Computed values

r2SCAN with half a core hole gives an O atom (neighbours Ga at 1.86 Å (which has 4 O), Ga at 1.86 Å (4 O), In at 2.11 Å (5 O)) in InGaZnO₄ (amorphous, low density, 5.24 g/cm³) (sample 1, generated by quenching, no defect introduced, smeared by 1 eV, energy axis anchored to the peak position measured for ZnO) (remark: not checked against measurements; a learned potential made the glass) an O K-edge XANES peak height (absolute cross section, peak 1 of 2) of 0.78 Mb and a σ_peak (O K-edge, 2nd of 2 peaks) of 1.31 Mb.